DFT results

crystal & space group & functional & remark & highest optical phonon frequency at Γ [cm⁻¹] \\
\hline
Ni-Mg-In compound Ni$_4$Mg$_3$In$_5$ & P$\bar{4}$3m, no. 215 & r²SCAN & without LO-TO splitting & 242 \\